compound  case  method  remark  NN distance around Pd [Å]
Pd interstitial in a-InGaZnO4  charge state q = +2, lowest-energy site per supercell, averaged over supercells  DFT-r2SCAN  this method missed its lab check; a learned potential made the glass  2.00